CrPt12Al3 in P4/mmm | r2SCAN | magnetic moment per atom 0.00 μB/atom
tetragonal perovskite PbVO₃ | r²SCAN+U | average QTAIM atomic volume of Pb 20.7 Å^3 | average QTAIM atomic volume of V 7.9 Å^3 | average QTAIM atomic volume of O 13.3 Å^3
TlSbTe2 in R-3m | r²SCAN+rVV10 | mh* (ab plane) 0.11 m_0 | hole mass parallel to the c-axis 0.15 m_0
TaV₂Pt in Ama2 | r2SCAN | DOS at EF 0.86 per eV per atom
TmMgSn in I4/mmm | r2SCAN | Tm-5d N(EF) per eV per Tm atom 0.54 | Sn-5s N(EF) per eV per Sn atom 0.009 | Sn-5p N(EF) per eV per Sn atom 0.21
Pa₂CTe₂ in C2/m | HSE06 | largest sphere-integrated Pa moment magnitude 0.72 μB
CsIn₂PuCl₆ in P1 | HSE06 | calculated min. direct gap 3.19 eV
Ca₂CoRu₃B₄ in P4̄m2 | r2SCAN | shear modulus 48.9 GPa | modulus of elasticity 126 GPa | lateral contraction ratio ν 0.28 | ρ 5.44 g cm⁻³ | bulk modulus B 91.3 GPa | elastic anisotropy index Aᵁ 3.3
CaLa₂MgRu in P4/mmm | r2SCAN | average QTAIM atomic volume of Ca 26.0 Å^3 | average QTAIM atomic volume of La 32.8 Å^3 | average QTAIM atomic volume of Mg 18.5 Å^3 | average QTAIM atomic volume of Ru 48.6 Å^3
ordered TiGa₀.₅Al₀.₅ in P4/mmm | r2SCAN | calculated bandgap energy 0.00 eV
LaMg₂Ga₆ in P6/mmm | r2SCAN | intensity reflection coefficient at 450 nm 59 % | intensity reflection coefficient at 550 nm 56 % | intensity reflection coefficient at 633 nm 56 % | intensity reflection coefficient at 650 nm 57 %
Ti6ZnSb in P-6m2 | r2SCAN | DOS at EF 0.74 per eV per atom